Calculated properties

Q: What does DFT-HSE06 give for a neutral Sn-on-Sc antisite defect (Sn(Sc)) (14-fold site) in Sc4RuRh2Sn (No. 166) (32-atom supercell, referenced to the pure elements) (remark: doubtful: it includes the strain energy of another functional's geometry)?
A: The ΔE_f is 0.7 eV.

Task: estimate the DFT (LDA) result for the neutral Ni vacancy (V(Ni)) (site 3 of 4) in Ca3Ni8In (No. 160) (36-atom supercell, referenced to the pure elements) (remark: doubtful: it includes the strain energy of another functional's geometry).
Answer: ΔE_f 1.5 eV

Q: What does DFT-PBEsol give for a neutral O self-interstitial (O(i)) in NaBaNb2O6 (No. 65) (30-atom supercell, referenced to the pure elements)?
A: The ΔE_f is -1.0 eV.

Task: estimate the DFT-PBEsol result for a neutral La-on-Sr antisite defect (La(Sr)) in SrLaSi3 (No. 63) (30-atom supercell, referenced to the pure elements).
Answer: ΔE_f -0.5 eV

Q: What does DFT-PBEsol give for a neutral Ti-on-Hf antisite defect (Ti(Hf)) in HfTiN (No. 156) (27-atom supercell, referenced to the pure elements)?
A: The ΔE_f is -0.2 eV.

Task: estimate the DFT-HSE06 result for a neutral Li interstitial in KAuO2 (Cmcm) (48-atom cell, from the pure elements) (remark: doubtful: it includes the strain energy of another functional's geometry).
Answer: ΔE_f -0.2 eV

Q: What does rVV10 give for the neutral Ir vacancy (V(Ir)) in CuIrCl6 (No. 12) (32-atom supercell, referenced to the pure elements)?
A: The ΔE_f is 3.7 eV.

Task: estimate the r2SCAN-L result for a neutral C vacancy (next to 2 Nb and 4 Ta) in HfTa4Nb2C7 (C2/m) (28-atom cell, from the pure elements) (remark: doubtful: it includes the strain energy of another functional's geometry).
Answer: ΔE_f 0.7 eV

Task: estimate the PET-OMat-S (machine-learned potential) result for the neutral S vacancy (V(S)) (site 3 of 3) in Zn6S5Te (No. 5) (36-atom supercell, referenced to the pure elements).
Answer: ΔE_f 3.2 eV

Task: estimate the DFT-r2SCAN result for a neutral O interstitial in Sr2Zn3Ga4Ge (P-4m2) (30-atom cell, from the pure elements).
Answer: ΔE_f -2.8 eV

Task: estimate the SevenNet-l3i5 (machine-learned potential) result for the neutral Ge vacancy (V(Ge)) (site 3 of 3) in Sn2Ge3Se2Te3 (No. 160) (40-atom supercell, referenced to the pure elements).
Answer: ΔE_f 0.1 eV

Task: estimate the DFT (LDA) result for a neutral H interstitial in W2VReS8 (Imm2) (24-atom cell, from the pure elements) (remark: doubtful: it includes the strain energy of another functional's geometry).
Answer: ΔE_f 1.0 eV

Q: What does SevenNet-l3i5 (machine-learned potential) give for a neutral Ag-on-Ga antisite defect (Ag(Ga)) in Ba4Ag2Ga (No. 166) (28-atom supercell, referenced to the pure elements)?
A: The ΔE_f is 0.1 eV.

Q: What does DFT-r2SCAN give for a neutral Mg-on-Zn antisite defect (Mg(Zn)) in Mg2Cd2ZnTe5 (No. 8) (40-atom supercell, referenced to the pure elements)?
A: The ΔE_f is -1.1 eV.

Q: What does PET-OMAD-S (machine-learned potential) give for a neutral N interstitial defect (N(i)) in YSc5S6 (No. 12) (36-atom supercell, referenced to the pure elements)?
A: The ΔE_f is 0.7 eV.

Q: What does r2SCAN+SOC give for a neutral In-on-La antisite in La2IrIn8 (P4/mmm) (33-atom cell, from the pure elements) (remark: doubtful: it includes the strain energy of another functional's geometry)?
A: The ΔE_f is 3.2 eV.

Q: What does SCAN+rVV10 give for a neutral S vacancy in La3N2S (P-3m1) (24-atom cell, from the pure elements) (remark: doubtful: it includes the strain energy of another functional's geometry)?
A: The ΔE_f is 5.3 eV.

Q: What does DFT (LDA) give for a neutral Cu interstitial defect (Cu(i)) in MgZn2S3 (No. 119) (30-atom supercell, referenced to the pure elements) (remark: doubtful: it includes the strain energy of another functional's geometry)?
A: The ΔE_f is 2.9 eV.

Task: estimate the DFT-r2SCAN result for a neutral Se-on-As antisite in K3BiAs6Se12 (P-3) (44-atom cell, from the pure elements).
Answer: ΔE_f 1.4 eV

Q: What does DFT-HSE06 give for a neutral P vacancy (site 1 of 4) in InAlPSb (Cm) (32-atom cell, from the pure elements) (remark: doubtful: it includes the strain energy of another functional's geometry)?
A: The ΔE_f is 2.7 eV.

Task: estimate the r2SCAN-L result for the neutral Sn vacancy (V(Sn)) in La10Sn3Sb3 (No. 189) (32-atom supercell, referenced to the pure elements) (remark: doubtful: it includes the strain energy of another functional's geometry).
Answer: ΔE_f 3.2 eV

Task: estimate the SevenNet-0 (machine-learned potential) result for the neutral Al vacancy (V(Al)) (site 1 of 3) in Sr2Pt3NiAl4 (No. 115) (30-atom supercell, referenced to the pure elements).
Answer: ΔE_f 1.9 eV

Task: estimate the SevenNet-0 (machine-learned potential) result for the neutral Hg vacancy (V(Hg)) (site 4 of 5) in Be2Hg5Te7 (No. 8) (42-atom supercell, referenced to the pure elements).
Answer: ΔE_f 0.4 eV

Q: What does r2SCAN+rVV10 give for a neutral Ge-on-Mn antisite in MnGeCl4 (C2/m) (36-atom cell, from the pure elements)?
A: The ΔE_f is 2.4 eV.